{"formula": "Ge₂LaRu₂(101) surface", "sg": "#139", "case": "Ge-terminated, with Ru beneath", "xc": "r2SCAN meta-GGA", "average surface stress (fxx + fyy)/2 (positive in tension) [N/m]": 0.6}
{"formula": "Ag₂BaS₂(101̄1) surface", "sg": "#164", "case": "Ag-terminated, with S beneath", "xc": "r2SCAN meta-GGA", "surface energy σ [J m-2]": 0.3}
{"formula": "monoclinic Dy2O3", "sg": "C2/m", "case": "(100) surface, ending in DyO over O, from the bulk band edges", "xc": "r2SCAN meta-GGA", "remark": "4f levels left out", "ionization potential [eV]": 4.7}
{"formula": "CuMgO₄V", "sg": "#63", "case": "Al-on-Mg substitution", "xc": "r2SCAN with HSE06 band edges", "remark": "further charges may be stable", "(1+/0) donor level above the valence band [eV]": 1.95, "(1+/0) donor level below the conduction band [eV]": 0.69}